rhombohedral SnPbSe₂ in R3̄m
functional: r²SCAN
E_f: -0.54 eV per atom

monoclinic Ni₂GeSi in P2₁/m
functional: GGA-PBE
remark: doubtful: it includes the strain energy of another functional's geometry
E_f: -0.38 eV per atom

W₃SeS₅, ultrathin sheet
functional: r²SCAN
E_f: -0.85 eV per atom

orthorhombic Hg₂Rb in Imma
functional: MACE-MPA-0 (machine-learned potential)
E_f: -0.27 eV per atom

TiCdBr₆, ultrathin sheet
functional: GGA-PBEsol
E_f: -1.19 eV per atom

orthorhombic Si₅CGe₄ in Imm2
functional: GGA-PBE
remark: doubtful: it includes the strain energy of another functional's geometry
E_f: 0.16 eV per atom

tetragonal ZnLa₂ in I4/mcm
functional: TPSS
remark: doubtful: it includes the strain energy of another functional's geometry
E_f: -0.14 eV per atom

orthorhombic indium monosulfide
functional: optB86b-vdW
remark: doubtful: it includes the strain energy of another functional's geometry
E_f: -0.63 eV per atom
measured: formation enthalpy -138.1 kJ/mol (298.15 K)

rhombohedral ZrHfCa₂S₆ in R3
functional: GGA-PBE
E_f: -1.72 eV per atom

monoclinic Ga₈Al₄C₃ in C2
functional: PBE+D3
remark: doubtful: it includes the strain energy of another functional's geometry
E_f: 0.28 eV per atom

pyrite-type palladium diselenide
functional: optB88-vdW
remark: doubtful: it includes the strain energy of another functional's geometry
E_f: -0.20 eV per atom

trigonal NbTa₂Na₃O₉ in P3̄m1
functional: TPSS
remark: doubtful: it includes the strain energy of another functional's geometry
E_f: -2.55 eV per atom